We ran rev-vdW-DF2 on the reaction Mo((CH3)3CN)2Cl2(g) + 3 H2(g) → Mo(s) + 2 CH3CN(g) + 4 CH4(g) + 2 HCl(g) (remark: this method missed its lab check, putting depositions too far uphill) and found that its ΔE_elec of reaction is 1.48 eV, its free energy of reaction, ΔG_r, at 200 °C and a partial pressure of 1 bar for each gas is -1.65 eV, its free energy of reaction, ΔG_r, at 300 °C and a partial pressure of 1 bar for each gas is -2.28 eV and its free energy of reaction, ΔG_r, at 400 °C and a partial pressure of 1 bar for each gas is -2.90 eV.
When the reaction RuCp2(g) + 10 HCOOH(g) → Ru(s) + 20 CO(g) + 15 H2(g) is calculated with rev-vdW-DF2 (remark: this method missed its lab check, putting depositions too far uphill), the ΔE_elec of reaction is 23.39 eV, the free energy of reaction, ΔG_r, at 200 °C and a partial pressure of 1 bar for each gas is 3.35 eV, the free energy of reaction, ΔG_r, at 300 °C and a partial pressure of 1 bar for each gas is -0.01 eV and the free energy of reaction, ΔG_r, at 400 °C and a partial pressure of 1 bar for each gas is -3.38 eV.
We ran RPBE//rev-vdW-DF2 on the reaction Mo((CH3)3CN)2(N(CH3)2)2(g) + 4 SiH3Cl(g) → MoSi2(s) + 2 CH3C(CH2)CH3(g) + 2 CH3NCH2(g) + 2 SiCl2(g) + 8 H2(g) + N2(g) (remark: this method missed its lab check, putting depositions too far uphill) and found that its ΔE_elec of reaction is 3.78 eV, its free energy of reaction, ΔG_r, at 200 °C and a partial pressure of 1 bar for each gas is -3.61 eV, its free energy of reaction, ΔG_r, at 300 °C and a partial pressure of 1 bar for each gas is -4.93 eV and its free energy of reaction, ΔG_r, at 400 °C and a partial pressure of 1 bar for each gas is -6.27 eV.
We ran RPBE//rev-vdW-DF2 on the reaction Ir(acac)3(g) + 69/2 O3(g) → Ir(s) + 15 CO2(g) + 69/2 O2(g) + 21/2 H2O(g) (acac: acetylacetonate) (remark: this method missed its lab check, putting depositions too far uphill) and found that its ΔE_elec of reaction is -122.44 eV, its free energy of reaction, ΔG_r, at 200 °C and a partial pressure of 1 bar for each gas is -139.06 eV, its free energy of reaction, ΔG_r, at 300 °C and a partial pressure of 1 bar for each gas is -142.60 eV and its free energy of reaction, ΔG_r, at 400 °C and a partial pressure of 1 bar for each gas is -146.06 eV.
When the reaction Rh(C2H4)2Cp(g) + 5/4 chd(g) → Rh(s) + 25/12 C6H6(g) + 2 C2H4(g) + 5/4 H2(g) (chd: 1,3-cyclohexadiene) is calculated with RPBE//rev-vdW-DF2 (remark: this method missed its lab check, putting depositions too far uphill), the ΔE_elec of reaction is -1.00 eV, the free energy of reaction, ΔG_r, at 200 °C and a partial pressure of 1 bar for each gas is -3.29 eV, the free energy of reaction, ΔG_r, at 300 °C and a partial pressure of 1 bar for each gas is -3.69 eV and the free energy of reaction, ΔG_r, at 400 °C and a partial pressure of 1 bar for each gas is -4.10 eV.
We ran RPBE//rev-vdW-DF2 on the reaction Nb(N(CH3)2)5(g) + 2 SiH3CH3(g) → NbSi2(s) + 5 CH3NCH2(g) + 9/2 H2(g) + 2 CH4(g) (remark: this method missed its lab check, putting depositions too far uphill) and found that its ΔE_elec of reaction is 2.49 eV, its free energy of reaction, ΔG_r, at 200 °C and a partial pressure of 1 bar for each gas is -3.94 eV, its free energy of reaction, ΔG_r, at 300 °C and a partial pressure of 1 bar for each gas is -5.11 eV and its free energy of reaction, ΔG_r, at 400 °C and a partial pressure of 1 bar for each gas is -6.27 eV.
When the reaction Ti(N(CH3)2)2Cl2(g) + 4 SiHCl3(g) → TiSi2(s) + 2 SiCl4(g) + 2 CH3NCH2(g) + 6 HCl(g) is calculated with rev-vdW-DF2 (remark: this method missed its lab check, putting depositions too far uphill), the ΔE_elec of reaction is 7.46 eV, the free energy of reaction, ΔG_r, at 200 °C and a partial pressure of 1 bar for each gas is 4.06 eV, the free energy of reaction, ΔG_r, at 300 °C and a partial pressure of 1 bar for each gas is 3.44 eV and the free energy of reaction, ΔG_r, at 400 °C and a partial pressure of 1 bar for each gas is 2.82 eV.
We ran RPBE//rev-vdW-DF2 on the reaction Al3Sc(s) + AlI3(g) → ScI3(s) + 4 Al(s) (remark: this method missed its lab check, putting depositions too far uphill) and found that its ΔE_elec of reaction is -0.49 eV, its free energy of reaction, ΔG_r, at 200 °C and a partial pressure of 1 bar for each gas is 0.37 eV, its free energy of reaction, ΔG_r, at 300 °C and a partial pressure of 1 bar for each gas is 0.53 eV and its free energy of reaction, ΔG_r, at 400 °C and a partial pressure of 1 bar for each gas is 0.69 eV.